Simulation summary

At the HSE06 level, the complex formed by an O interstitial defect and Au at a substitutional site (O$_{i}$–Au$_{Si}$) in diamond cubic silicon (charge 0, spin 1/2, about Cs symmetry, nucleus: Au with 4 Si at 2.37 to 2.43 Å, part of the defect, 2.42 Å from the atom with the most spin) (remark: transition-metal guests' couplings missed their lab check) shows an isotropic ¹⁹⁷Au hyperfine coupling a of -53.9 MHz and an axial ¹⁹⁷Au hyperfine coupling b (A∥ = a + 2b) of 19.8 MHz. At the HSE06 level, Au on Si's site in alpha-quartz SiO2 (P3221) (charge 0, spin 1/2, about C1 symmetry, nucleus: Au with 4 O at 1.88 to 1.92 Å, part of the defect, 1.88 Å from the atom with the most spin) (remark: transition-metal guests' couplings missed their lab check; the orbital term is left out, and may be large) shows an isotropic ¹⁹⁷Au hyperfine coupling a of -74.8 MHz and an axial ¹⁹⁷Au hyperfine coupling b (A∥ = a + 2b) of -14.9 MHz. At the HSE06 level, Ga-site Au (Au$_{Ga}$) in monoclinic InGaZnO$_{4}$ (IGZO) (P2/m) (Ga and Zn ordered in rows, charge +1, spin 1/2, about Cs symmetry, nucleus: Au with 5 O at 1.98 to 2.24 Å, part of the defect, 2.24 Å from the atom with the most spin) (remark: transition-metal guests' couplings missed their lab check; the orbital term is left out, and may be large) shows an isotropic ¹⁹⁷Au hyperfine coupling a of -24.9 MHz and an axial ¹⁹⁷Au hyperfine coupling b (A∥ = a + 2b) of 13.0 MHz.